compound & system & method & remark & ¹¹⁵In Fermi contact hyperfine coupling [MHz] & principal ¹¹⁵In hyperfine coupling constant of least magnitude [MHz] & intermediate-magnitude principal value of the ¹¹⁵In hyperfine tensor [MHz] & largest-magnitude principal value of the ¹¹⁵In hyperfine tensor [MHz] \\
\hline
underdense amorphous InGaZnO$_{4}$ of density 5.53 g/cm³ & In atom (neighbours O at 2.01, 2.11, 2.16, 2.17 and 2.22 Å; nearest metal Ga at 2.93 Å; 5.87 Å from the defect) at an O vacancy holding one H (charge 0; as H on metal; the missing O was bonded to 1 In, 1 Ga and 1 Zn; nearest metals Ga at 1.7 Å, Zn at 2.2 Å, In at 2.3 Å, Ga at 2.8 Å and Ga at 3.3 Å) & LAK on r²SCAN geometries & not checked against measurements; a learned potential made the glass; it may ionize in a larger cell; the isotropic part lacks core polarization; this form is never the stable one in HSE06 & 173 & 170 & 170 & 179 \\